Computed values

[r2SCAN meta-GGA] Zr3Ru2Cu (space group P4/mmm): DOS at E_F = 0.55 per eV per atom
[r2SCAN meta-GGA] Ba3Zn2In4 (space group C2/m): volume-specific absorption cross-section σ_abs/V of a small sphere in H₂O (400–700 nm) = 18 μm²/μm³, volume-specific absorption cross-section σ_abs/V of a small sphere in H₂O (700–1350 nm) = 4.1 μm²/μm³
[r2SCAN meta-GGA] Ba4SrAg2 (space group P21/m): magnetic moment per atom = 0.1 μ_B/atom
[r2SCAN+rVV10] C5H6N2 (space group P212121): elastic shear modulus = 6.1 GPa, Young's modulus of elasticity = 15.7 GPa, Poisson ratio = 0.29, ρ = 1.39 g cm⁻³, modulus of hydrostatic compression = 12.5 GPa, universal anisotropy index (5G_V/G_R + K_V/K_R − 6) = 0.79